DFT results

When Sn on Si's site in beta-Si3N4 (space group P63/m) (charge -1, spin 1/2, about Cs symmetry) is calculated with DD-PBE0 on HSE06 geometries (remark: this charge is never the stable one), the net unpaired spin on all nitrogen atoms combined is 0.54 electrons, the net unpaired spin on all silicon atoms combined is 0.05 electrons and the net unpaired spin on all tin atoms combined is 0.41 electrons.